1. Ca1 In2 Se4 [R3̄m], temperature: 300, doping: 20: r²SCAN with spin-orbit coupling conductivity effective mass at an electron concentration of 10²⁰ cm⁻³ and 300 K 0.24 m0, peak thermoelectric power factor (PF) for electrons at 300 K with a constant relaxation time of 10 fs 1.5 μW/(cm K²), n-type PF_max (best axis, 300 K, τ = 10 fs) 1.6 μW/(cm K²), hole m*_cond at p = 10²⁰ cm⁻³ and 300 K 1.07 m0, (S²σ)_max for hole doping (CRTA, τ = 10 fs, T = 300 K) 3.4 μW/(cm K²), (S²σ)_max for hole doping along the highest-PF axis (CRTA, τ = 10 fs, T = 300 K) 5.2 μW/(cm K²)
2. Ba2 Nb1 O6 Zr1 [P3̄]: r²SCAN ε∞ (r2SCAN) 5.34
3. Bi1 Gd3 O6 [C2/m]: r²SCAN E_f -3.07 eV atom⁻¹
4. Be3 Li1 Na1 O4 [I4₁/a]: DD-RSH-CAM calculated energy gap 10.13 eV
5. Te4 Th1 [P4/nbm], temperature: 300, doping: 20: a constant relaxation time in r²SCAN with spin-orbit coupling thermopower at 300 K for electron doping of 10²⁰ cm⁻³ within the constant scattering time approximation -291 μV/K, Seebeck coefficient at 300 K and a hole concentration of 10²⁰ cm⁻³ in the constant relaxation time approximation 120 μV/K
6. Mg3Se2S [P63/mmc]: HSE magnetic moment per atom 0.00 μB/atom
7. Cs2Cd2AsI3 [P-4m2]: r²SCAN+rVV10 ρ 4.95 g/cm3, E_hull (compound itself excluded from the hull) 17 meV atom⁻¹, cohesive energy (E_coh) 2.53 eV atom⁻¹
8. Ni1 P2 Pt1 Se1 Si1 [Pca2₁]: r²SCAN+rVV10 E_f -0.56 eV atom⁻¹
9. Ni1 Sb3 Y3 [P4/nmm]: r²SCAN E_f -1.18 eV atom⁻¹
10. Cu3 Ge5 P6 [I4̄3m]: r²SCAN+rVV10 E_f -0.04 eV atom⁻¹
11. Ba2 Bi1 O6 Sc1 [Fm3̄m]: GGA-PBEsol shear elastic modulus 85 GPa, elastic modulus 212 GPa
12. SnSbTe2I [P321]: HSE calculated energy gap 1.03 eV
13. La2Si [P-62m]: r²SCAN maximum local magnetic moment 0.27 Bohr magnetons, magnetization 0.00 T, spin polarization ratio at the Fermi energy (absolute value) 0.00 %, energy of the lowest non-ferromagnetic order relative to the ferromagnetic state -12 meV per magnetic atom
14. Ga2 Ni1 Se4 [P3̄m1]: r²SCAN shear elastic modulus 18 GPa, elastic modulus 44 GPa
15. La1 Mg1 O6 Sr1 Ta1 [Pc]: r²SCAN bulk modulus 149 GPa
16. Na1 O6 Pa1 Sr1 Zr1 [Pc]: HSE calculated energy gap 5.42 eV
17. Ba8 K8 Nb7 Re1 S32 [Pm], non-spin-polarized: HSEsol calculated energy gap 0.59 eV
18. Sc₈C₅H₃ [P4̄m2]: GGA-PBEsol specific surface energy of the easiest face in its most favourable termination 1.12 J m⁻², work function of the most stable termination of the lowest-energy surface 2.91 eV
19. Ca1 Ga2 Ni2 Y1 [P4mm]: r²SCAN atomic volume 19.2 Å³ per atom
20. Cr2 Ga1 O5 [Cmcm]: r²SCAN+rVV10 magnetic moment per atom 0.62 μB/atom
21. Bi2 C2 K1 Na2 O13 Rb1 Si2 [P1]: HSE calculated energy gap 5.13 eV
22. As1 Ta2 [P4/nmm]: r²SCAN calculated energy gap 0.00 eV
23. Bi4 Cs5 La1 Te10 [C2/m]: r²SCAN+rVV10 bulk modulus 28 GPa
24. Be3 Cd2 S1 Se4 [P1]: r²SCAN+rVV10 E_f -0.87 eV atom⁻¹